Crystal  System  Theory  Remark  Result
GaN(0001) after 3.8 HF per nm² adsorb on a surface having three Ga–OH and one Ga–H2O per four top-layer Ga atoms  surface unit cell of 1.05 nm²  r2SCAN+rVV10  a rebuilt layer, which a real surface needn't reach; from a provisional projection; the polar slab has an unscreened field; the starting surface has a lower form  mean ICOHP of the intact back bonds to Ga before the modification (surface N bonded to 1 H of the added atoms) -5.79 eV; mean ICOHP of the intact back bonds to Ga after the modification (surface N bonded to 1 H of the added atoms) -5.60 eV
H-covered GaAs(110) at a coverage of 4.4 H atoms/nm², starting from the clean surface  surface unit cell of 1.35 nm²  r2SCAN+rVV10  from a provisional projection  mean ICOHP of the intact back bonds to Ga before the modification (surface As bonded to 1 H of the added atoms) -5.25 eV; mean ICOHP of the intact back bonds to Ga after the modification (surface As bonded to 1 H of the added atoms) -4.95 eV
Cl-covered In0.5Ga0.5As(110) at a coverage of 4.1 Cl atoms/nm², starting from the clean surface  surface unit cell of 1.46 nm²  r2SCAN+rVV10  a rebuilt layer, which a real surface needn't reach; from a provisional projection; the alloy is an ordered stand-in  mean ICOHP of the intact back bonds to Ga before the modification (surface As bonded to 1 Cl of the added atoms) -5.09 eV; mean ICOHP of the intact back bonds to Ga after the modification (surface As bonded to 1 Cl of the added atoms) -4.48 eV